TiW3 (Fm-3m), (110) surface, 11.1 Å film by r2SCAN+SOC => density of states N(E) averaged over approximately E_F ± 0.2 eV 0.869 states/eV per atom
hexagonal Ti4GaC2S(11-20) slab (P-6m2), 7.8 Å film by r²SCAN => density of states N(E) averaged over approximately E_F ± 0.2 eV 0.579 states/eV per atom
orthorhombic Ti3C (Immm) by HISS => density of states N(E) averaged over approximately E_F ± 0.2 eV 0.592 states/eV per atom, Fermi velocity averaged over the Fermi surface 3.693 10⁵ m/s
tetragonal Pd2CuAl(100) slab (I4/mmm), 10.0 Å film by vdW-DF2 => density of states N(E) averaged over approximately E_F ± 0.2 eV 0.374 states/eV per atom
tetragonal SrInP (P4/nmm) by HSE06 => density of states N(E) averaged over approximately E_F ± 0.2 eV 0.161 states/eV per atom
tetragonal Y4Ga2O(100) slab (I4/mmm), 11.2 Å film by LDA => density of states N(E) averaged over approximately E_F ± 0.2 eV 0.752 states/eV per atom
monoclinic Au2Ag3In2(001) slab (C2/m), 13.1 Å film by LDA (remark: doubtful) => density of states N(E) averaged over approximately E_F ± 0.2 eV 0.388 states/eV per atom
cubic IrRhAl2(110) slab (Fm-3m), 4.2 Å film by r2SCAN+SOC => density of states N(E) averaged over approximately E_F ± 0.2 eV 0.626 states/eV per atom